First-principles data

According to SOGGA, MgPtPd4(010) (#65) (17.4 Å film) (remark: doubtful: it includes the strain energy of another functional's geometry) has a surface energy of 1.96 J m⁻².

At the PBEsol level, LaAuPH (#156) shows a bulk modulus of 95 GPa.